DFT results

r²SCAN+rVV10 run on Ce-substituted Pca2₁ Hf0.25Zr0.75O2, 3.12% of cation sites, no applied stress, one quasirandom Zr24Hf7CeO64 supercell, single-domain homogeneous reversal by way of the T phase (P4_2/nmc) (remark: this method missed its lab check; real films switch at far lower fields) finished: intrinsic Ec from the steepest slope of the path (forward) = 11.4 MV/cm, theoretical intrinsic coercivity from the steepest slope of the polarization-reversal path, backward = 11.5 MV/cm
rev-vdW-DF2//r²SCAN+rVV10 run on 4H-SiC(0001) with bilayer-height steps and H termination away from the reaction site, reaction SiCl4(g) → SiCl3* + Cl* (dissociative adsorption) at two neighbouring atoms of a step's edge (bare C and bare C), 2.62 nm² simulation cell (remark: r2SCAN+rVV10 missed its lab check on barriers; a spin crossing wasn't calculated) finished: activation energy with respect to the adsorbed reactant = 1.29 eV, transition-state energy relative to the separated reactants = 0.94 eV, reverse activation energy = 2.30 eV, overall energy barrier (largest rise from any state to a later one) = 1.29 eV
HSE06 run on CuAu-I GaAlAs2, Ta_Al center, ordered alloy finished: ZPL energy for electron capture by the +1 charge state = 1.02 eV, Franck–Condon shift for electron capture at charge +1 = 0.11 eV, emission peak energy for radiative electron capture in charge state +1 = 0.91 eV, full width at half maximum of the emission band at 300 K for electron capture at charge +1 = 0.17 eV
rev-vdW-DF2 run on subsurface interstitial N under the Ni/Si-terminated NiSi(111) surface, axes b < a < c, 1.3 N atoms/nm², most stable site up to 2.15 Å deep (remark: this method missed its lab check on pure metals) finished: N absorption energy E_abs referenced to gas-phase NH3 − 3/2 H2 (negative values are exothermic) = 1.71 eV, energy referenced to nitrogen adsorbed on the surface = 1.58 eV